Computed values

At the r2SCAN level, an In atom (neighbours O at 2.08, 2.08, 2.09, 2.20 and 2.28 Å; nearest metal Zn at 3.09 Å; 4.31 Å from the defect) at an O vacancy holding one H (charge 0; as H on metal; the missing O was bonded to 2 In and 2 Zn; nearest metals In at 2.0 Å, Zn at 2.2 Å, Zn at 2.2 Å, In at 2.2 Å and Ga at 2.7 Å) in amorphous InGaZnO4 of low density (5.24 g/cm³) (remark: not checked against measurements; a learned potential made the glass; it may ionize in a larger cell; this method's Ga and In couplings were 30 to 70% too small in two measured radicals; the isotropic part lacks core polarization; this form is never the stable one in HSE06) shows an isotropic part of the ¹¹⁵In hyperfine tensor of 146 MHz, a smallest-magnitude eigenvalue of the In-115 hyperfine matrix of 141 MHz, a principal ¹¹⁵In hyperfine coupling constant of intermediate magnitude of 142 MHz and a ¹¹⁵In hyperfine coupling tensor principal component (largest in magnitude) of 154 MHz.